Calculated properties

Formula  Symmetry  System  Method  Remark  Result
WC  P-6m2  dissolved Ag, rich limits set by the pure elements or spontaneous vacancies, ignoring other compounds  RPBE on r2SCAN geometries  the same calculation in r2SCAN missed its lab check  activation energy for W-vacancy-mediated diffusion at equilibrium under W-rich conditions, referenced to the most stable site 8.94 eV; C-rich equilibrium activation enthalpy of diffusion via V_W, with its most stable site as the zero of energy 8.54 eV
W2C  P-31m  dissolved Si, rich limits set by the pure elements or spontaneous vacancies, ignoring other compounds  r2SCAN  this method missed its lab check  activation energy for W-vacancy-mediated diffusion at equilibrium under W-rich conditions, referenced to the most stable site 3.17 eV; C-rich equilibrium activation enthalpy of diffusion via V_W, with its most stable site as the zero of energy 3.13 eV
tungsten silicide (WSi2)  #139  Ru solute, rich limits set by the pure elements or spontaneous vacancies, ignoring other compounds  optB86b-vdW on r2SCAN geometries  the same calculation in r2SCAN missed its lab check; may not be converged with the cell's size; this route is in doubt  activation energy for W-vacancy-mediated diffusion at equilibrium under W-rich conditions, referenced to the most stable site 9.17 eV; Si-rich equilibrium activation enthalpy of diffusion via V_W, with its most stable site as the zero of energy 8.25 eV